{"compound": "amorphous phase of In-Ga-Zn-O with 3:1:2 cation stoichiometry", "system": "In atom (bonded to 6 O; 3.83 Å from the defect) at an O vacancy holding one H (charge -1; as H on metal; the missing O was bonded to 4 In; nearest metals In at 1.9 Å, In at 2.0 Å, In at 2.3 Å, In at 2.3 Å and Ga at 3.5 Å)", "method": "r2SCAN", "remark": "such values missed their lab check, which had only other elements; a learned potential made the glass; metals trap two of the electrons, and in HSE06 such forms are almost never as stable as charge +1; the sign means little, as η is near 1", "¹¹⁵In quadrupolar coupling constant C_Q [MHz]": 119, "quadrupole asymmetry parameter η": 0.94}
{"compound": "bare Mo(110)", "system": "reaction Ta(NMe2)5 → TaC8H24N4* + C2H6N* (Ta(NMe2)5 = pentakis(dimethylamido)tantalum), 1.12 nm² cell, gas at 10 Pa", "method": "transition-state theory on optB88-vdW//r²SCAN+rVV10", "remark": "r2SCAN+rVV10 missed its lab check on sticking probabilities; the adsorbed molecule has a nearly broken bond; the saddle may be that of another motion; with estimated vibrations", "log k (base 10, k in s⁻¹) for the surface reaction from the adsorbed state at 250 °C": 5.2}
{"compound": "the gas-phase dissociative electron attachment e⁻ + Et2S2 → CH3CH2SSCH2CH2 + H⁻", "system": "parent molecule: diethyl disulfide", "method": "CCSD(T)//ωB97X-D3(BJ)", "remark": "not checked against measurements", "thermodynamic threshold (T = 0 K) [eV]": 3.54}
{"compound": "cobalt (0001) substrate carrying an adsorbed layer of atomic aluminum", "system": "periodic surface cell of 0.85 square nanometres", "method": "rev-vdW-DF2", "remark": "lies above a mixture of thinner and denser layers in rev-vdW-DF2", "Φ(θ = 4.7 nm⁻²) [eV]": 4.59, "layer-averaged Bader charge of the adsorbates at a surface density of 4.7 nm⁻² [e]": 0.72, "Φ(θ = 7.1 nm⁻²) [eV]": 4.56, "layer-averaged Bader charge of the adsorbates at a surface density of 7.1 nm⁻² [e]": 0.67, "Φ(θ = 16.5 nm⁻²) [eV]": 4.40}
{"compound": "substitutional Cl_O in the O-enriched (+5.6 O/nm²) W(110)/m-HfO2(010)/W(110) junction", "system": "interface 1, 2.1 Å from the electrode's outermost plane, site bonded to 2 Hf and 2 W, 9.4×10¹³ /cm²", "method": "LAK", "remark": "one site in one model; the defect moves or rebonds away from this site; includes another atom's leaving its site; includes a wider rearrangement of the stack; only its sign was checked against measurements", "Δφ_bn (positive if EWF rises) [eV]": -0.27}
{"compound": "W", "space_group": "No. 229", "system": "randomly located oxygen interstitial defects (O_i), concentration of 12.0 per 100 host sites", "method": "r²SCAN on PBEsol geometries", "remark": "not fully relaxed", "N(E_F) [states/(eV atom)]": 0.45}
{"compound": "α-cristobalite SiO2(101) with 4.9 single Si-OH groups per nm²", "system": "reaction Y-O-H* + HfCl4 → Y-O-HfCl3* + HCl (next cycle's ligand exchange; following O-H* + YCp3 → O-Y(C5H5)2* + CpH and then O-Y(C5H5)2* + H2O → O-Y(C5H5)(OH)* + CpH and then O-Y(C5H5)(OH)* + H2O → O-Y(OH)2* + CpH; the grafted Y is bonded to three O and one OH of the surface), 1.63 nm² simulation cell", "method": "ωB97M-V//r²SCAN+rVV10", "remark": "r2SCAN+rVV10 missed its lab check on barriers; a surface group had already gained or lost an atom, unlike in the equation; no saddle was found; the starting fragment isn't quite the equation's", "activation barrier from the adsorbed state [eV]": 2.02}
{"compound": "F-43m 3C-SiC with Te impurities filling 6.25% of the Si sites (N_Te = 3.0×10²¹ cm⁻³)", "system": "periodically doped with neutral impurities, r2SCAN cell parameters from before doping, excluding SOC", "method": "LAK on r²SCAN geometries", "remark": "the same calculation in HSE06 missed its lab check", "computed bandgap shift upon doping, measured between the host-like band edges [eV]": -0.284}
{"compound": "step Ru(CH2CHCHCH2)* + O* ⟶ CH2CHCHCH2O* + Ru* on the Ru(10-11) slab", "method": "r²SCAN+rVV10//rev-vdW-DF2", "remark": "the same calculation in rev-vdW-DF2 missed its lab check; only an estimate, as no saddle converged", "E_TS − E_IS, with the reactants adsorbed separately as the initial state [eV]": 2.01}
{"compound": "V_O near the SiO2/4H-SiC(11-20) interface", "system": "a-SiO2 side, 2.2 Å from interface 2, site with 2 Si nearest neighbors", "method": "HSE06", "remark": "one site in one model", "total spin moment in charge state +2 [Bohr magnetons]": 0.00, "nearest Si–Si spacing across the vacancy for q = +2 [angstrom]": 4.34}
{"compound": "free-standing α-Ga2O3(0001) thin film (corundum, R-3c, 6 cation layers)", "system": "HF adsorbed on both surfaces at 1 per 22 Å² each, indexed to lattice parameters 5.0, 5.0 and 13.4 Å", "method": "r²SCAN on r²SCAN+rVV10 geometries", "remark": "not checked against measurements; sensitive to the arrangement of H", "vacuum-level difference ΔE_vac between the two sides (absolute value) [eV]": 0.00}
{"compound": "amorphous In-Ga-Zn oxide (In:Ga:Zn = 5:1:6)", "system": "Zn atom (bonded to 5 O; 3.20 Å from the defect) at interstitial H (charge -1; as H on metal; nearest metals In at 1.8 Å, Zn at 2.2 Å, Zn at 2.5 Å, Zn at 3.2 Å and In at 3.3 Å)", "method": "LAK on r²SCAN geometries", "remark": "such values missed their lab check; a learned potential made the glass; usually not the lowest form at this charge", "nuclear quadrupole coupling constant C_Q of ⁶⁷Zn [MHz]": -22.4}